Crystal & Space group & Method & Formation enthalpy [eV per atom] \\
\hline
IrLiO$_{2}$ & R$\bar{3}$m & r2SCAN & -1.19 \\